DFT results

According to PET-OMAD-S (machine-learned potential), rhombohedral Ge₃Si in R3m, no. 160 has a mean phonon thermal conductivity κ_ph at a temperature of 300 K of 39.77 W/mK, a lattice contribution to the thermal conductivity normal to the c axis at 300 K of 41.39 W/mK, a lattice contribution to the c-axis thermal conductivity at 300 K of 36.53 W/mK and a direction-averaged lattice contribution to the thermal conductivity at 300 K with every element isotopically pure of 44.73 W/mK. According to r²SCAN, trigonal ZnMg₂As₂ in P3m1, no. 156 (-2.25% (0001) biaxial strain) has a mean phonon thermal conductivity κ_ph at a temperature of 300 K of 2.267 W/mK, a lattice contribution to the thermal conductivity normal to the c axis at 300 K of 2.732 W/mK, a lattice contribution to the c-axis thermal conductivity at 300 K of 1.336 W/mK and a direction-averaged lattice contribution to the thermal conductivity at 300 K with every element isotopically pure of 2.296 W/mK. According to PET-OMat-S+D3(BJ) (machine-learned potential), rhombohedral hafnium diselenide (HfSe₂) in R3̄m, no. 166 (under an applied pressure of 0.5 GPa) has a mean phonon thermal conductivity κ_ph at a temperature of 300 K of 7.010 W/mK, a lattice contribution to the thermal conductivity normal to the c axis at 300 K of 9.423 W/mK, a lattice contribution to the c-axis thermal conductivity at 300 K of 2.184 W/mK and a direction-averaged lattice contribution to the thermal conductivity at 300 K with every element isotopically pure of 7.077 W/mK. At the r²SCAN level, tetragonal GaAlP₂ in P4̄m2, no. 115 (superlattice with a 2 + 2 repeat) shows a mean phonon thermal conductivity κ_ph at a temperature of 300 K of 46.07 W/mK, a lattice contribution to the thermal conductivity normal to the c axis at 300 K of 51.84 W/mK, a lattice contribution to the c-axis thermal conductivity at 300 K of 34.53 W/mK and a direction-averaged lattice contribution to the thermal conductivity at 300 K with every element isotopically pure of 47.45 W/mK.